Computed values

Calculations on the etch step (*O)SiF3 + H2S(g) → *OH + SiF3(SH)(g) (H2S breaking the last Si-O back bond; once the site has reacted with 2 HF) on α-cristobalite SiO2(101) surface with 4.9 single silanols/nm² (1.63 nm² cell) with RPBE//r²SCAN+rVV10 (remark: not checked against measurements) yield an adsorption energy before reaction (negative if bound) of -0.17 eV, a reaction energy (from the separated reactants to the separated products) of 0.33 eV, a reaction energy (from the separated reactants to the separated products, at the best site found) of 0.28 eV, a reaction energy (from the separated reactants to the adsorbed products, before desorption) of 0.45 eV and a desorption energy of the gaseous product of -0.11 eV.